First-principles data

the RaSiN2(010) surface (Cmce) was studied in DFT-r2SCAN, where its valence band maximum below the vacuum level equals 1.39 eV.
Within DFT-r2SCAN, the ZnBe3Se4(100) surface (P-43m) is found to have a surface energy σ of 0.78 J/m².
Within DFT-r2SCAN, the (102) surface of ZnBe3O4 (I-42m) is found to have a valence band maximum below the vacuum level of 6.72 eV.
Within G0W0 from HSE06, ZnAlSbTe (R3m) is found to have a G0W0 offset of the lowest direct gap above the band gap (HSE06 starting point) of 0.00 eV.
Within DFT-HSE06, AgVCl5 (P-1) (remark: the magnetic order is undecided) is found to have a maximum atomic magnetic moment μ_max of 0.94 Bohr magnetons and a spontaneous magnetization of 0.06 T.
The (011) surface of SiClF3 (P21) was studied in r2SCAN+rVV10, where its surface energy σ equals 0.10 J/m².
Ba4Mn3O10 (Cmce) was studied in r2SCAN+U, where its G-modulus equals 57 GPa and its Young's modulus equals 145 GPa.
bismuth cobaltite (Pnma) was studied in the RPA on the spins' coupling (on r2SCAN+U's orbitals), where its RPA energy difference ΔE = E(AFM) − E(FM) equals -197 meV per magnetic atom.
Within DFT-r2SCAN, MgTi5N6 (C2/m) is found to have an incompressibility of 274 GPa.
Within DFT-r2SCAN, FeCoBe2 (P4/mmm) is found to have a G-modulus of 125 GPa and a Young's modulus of 300 GPa.
Within r2SCAN+U, Li2CrF6 (P2_1/c) is found to have a calculated band gap of 1.14 eV.
Within G0W0 from r2SCAN, before the exciton, strontium dialuminate (C2/c) is found to have a calculated Eg (G0W0, no excitonic correction) of 6.96 eV.
Within DFT-r2SCAN, the Ba3SrSb2O9(110) surface (P-1) is found to have a surface energy σ of 1.02 J/m².
Within DFT-r2SCAN, Cs3MnH5 (I4/mcm) is found to have a cell volume per atom of 24.2 Å3/atom.
Ca2PF (R-3m) was studied in DFT-r2SCAN, where its cell volume per atom equals 20.9 Å3/atom.
Within r2SCAN+U, YCoW2O8 (P2) is found to have a formation energy per atom of -2.44 eV/atom.
Fe5Ge2 (C2/m) was studied in DFT-r2SCAN, where its maximum atomic magnetic moment μ_max equals 2.74 Bohr magnetons, its spontaneous magnetization equals 1.75 T, its magnitude of the spin polarization at the Fermi level equals 39 % and its energy change from FM to the most stable non-FM ordering equals 73 meV per magnetic atom.
Within DFT-HSE06, MnPd3O8 (P2/m) is found to have a calculated direct band gap of 1.27 eV.
Dy3CrS6 (Pnnm) was studied in DFT-r2SCAN, where its incompressibility equals 93 GPa.
β-tin tetraborate was studied in DFT-r2SCAN, where its incompressibility equals 146 GPa.
Within DFT-r2SCAN, the (111) surface of Dy4NiTl (F-43m) (no spin) is found to have a surface energy σ of 1.07 J/m².
Within the RPA on the spins' coupling (on r2SCAN+U's orbitals), CuC4H4O4·H2O (Pmn21) (remark: too small to rank the orders) is found to have a RPA energy difference ΔE = E(AFM) − E(FM) of 0.0 meV per magnetic atom.
AgMgGaSe3 (C222_1) was studied in r2SCAN+rVV10, where its incompressibility equals 56 GPa.
Within DFT-r2SCAN, Sc2Ni (Fd-3m) is found to have a cell volume per atom of 18.3 Å3/atom.
HfCuGa (P6_3/mmc) was studied in derived from the RPA on the volume (on r2SCAN's orbitals), where its density (RPA) equals 10.87 g/cm^3.
Within r2SCAN+rVV10, W2MnB2 (P4/mbm) is found to have an incompressibility of 319 GPa.
Within G0W0 from r2SCAN (with r2SCAN's spin-orbit coupling added), Al6Ge5 (R-3c) is found to have a calculated min. direct gap (G0W0, incl. SOC) of 1.11 eV and a calculated minimum direct gap minus fundamental gap from G0W0 with spin-orbit coupling of 0.29 eV.
sodium orthotellurate (P2_1/c) was studied in diffusion Monte Carlo on cohesion (with LDA's fixed nodes), where its E_coh (DMC) equals 3.52 eV/atom.
MnOs3 (P6_3/mmc) was studied in DFT-r2SCAN, where its total magnetic moment per atom equals 0.28 μB/atom.
Within G0W0 from r2SCAN, Bi3ScO6 (R-3) (gap: G0W0) is found to have a calculated minimum direct G0W0 band gap without excitonic effects of 3.88 eV.
Co9Se8 (Fm-3m) was studied in DFT-r2SCAN, where its incompressibility equals 51 GPa.
Within DFT-r2SCAN, CoZnGa (Pmmm) is found to have a total magnetic moment per atom of 0.00 μB/atom.